GGA-PBEsol run on Cd4Cu2OS5 in C2/m, at a pressure of 2.5 GPa finished: cell volume per atom = 17 Å³ per atom